Calculated properties

According to r2SCAN+rVV10, a freestanding HfO₂ membrane with (100) faces and 4 cation layers, derived from the centrosymmetric Pbcn polymorph (clean slab, indexed to a 4.9 × 5.7 × 5.2 Å bulk cell) (remark: not checked against measurements) has a mean bond distance from surface O to its 2 nearest-neighbor cations of 1.96 Å, an average Bader charge of 2-fold coordinated surface O of -1.22 e, a mean bond distance from surface O to its 3 nearest-neighbor cations of 2.07 Å and an average Bader charge of 3-fold coordinated surface O of -1.30 e.

According to r2SCAN+rVV10, a vacuum-separated ZrO₂ (101) slab containing 5 cation planes and constructed from the non-centrosymmetric orthorhombic structure (space group Pca2_1) (c as the polar axis, unpassivated, surface polarity assigned as cleaved) (remark: not checked against measurements; the film left that phase as it relaxed, and what it became depends on the search) has a mean M–(μ_2-O) bond distance on the face with positive bound charge of 2.02 Å, a ⟨q_Bader⟩ of O_2c at the positive polar surface of -1.26 e, a mean M–(μ_3-O) bond distance on the face with positive bound charge of 2.12 Å and a ⟨q_Bader⟩ of O_3c at the positive polar surface of -1.32 e.

According to r2SCAN+rVV10, a freestanding Hf₀.₅Zr₀.₅O₂ membrane with (100) faces and 6 cation layers, derived from the centrosymmetric Pbcn polymorph (indices defined for lattice constants 4.9, 5.7, 5.2 Å, hafnium and zirconium occupying alternate planes, nothing adsorbed) (remark: not checked against measurements) has a mean bond distance from surface O to its 2 nearest-neighbor cations of 1.97 Å, an average Bader charge of 2-fold coordinated surface O of -1.23 e, a mean bond distance from surface O to its 3 nearest-neighbor cations of 2.08 Å and an average Bader charge of 3-fold coordinated surface O of -1.32 e.

At the r2SCAN+rVV10 level, a free-standing (001) film of 5 cation layers cut from θ (C2/m) Al2O3 (indexed on a 11.8 × 2.9 × 5.6 Å cell, bare) (remark: not checked against measurements) shows a mean M–(μ_2-O) bond distance on the face with the lower vacuum energy level of 1.73 Å, an average Bader charge of O bonded to 2 cations at the surface with the lower vacuum level of -1.61 e, a mean M–(μ_3-O) bond distance on the face with the lower vacuum energy level of 1.86 Å and an average Bader charge of O bonded to 3 cations at the surface with the lower vacuum level of -1.67 e.

According to r2SCAN+rVV10, an unsupported (111) thin film of brookite-phase TiO₂ with 2 cation layers (clean slab, indexed to a 9.2 × 5.4 × 5.1 Å bulk cell) (remark: not checked against measurements) has a mean M–(μ_2-O) bond distance on the face with the lower vacuum energy level of 1.84 Å, an average Bader charge of O bonded to 2 cations at the surface with the lower vacuum level of -1.07 e, a mean M–(μ_3-O) bond distance on the face with the lower vacuum energy level of 1.98 Å and an average Bader charge of O bonded to 3 cations at the surface with the lower vacuum level of -1.18 e.